Within r2SCAN meta-GGA, Cl substituting for O (site 2 of 3) in Cs2Al2As2O7 (C2) (1 in 14) is found to have a unit cell dimension a of 11.69 Å, a b-axis length of 9.144 Å, a length of lattice vector c of 5.528 Å, an avg. dopant–NN distance (2 neighbors) of 2.315 Å and a volumetric strain based on volume per atom of 5.743 %.
Within DFT (PBEsol), In substituting for Ag (3-fold site) in Ag5Pb2O6 (P-31m) (1 in 10) is found to have a unit cell dimension a of 5.957 Å, a length of lattice vector c of 6.444 Å, an avg. dopant–NN distance (3 neighbors) of 2.113 Å and a volumetric strain based on volume per atom of 1.697 %.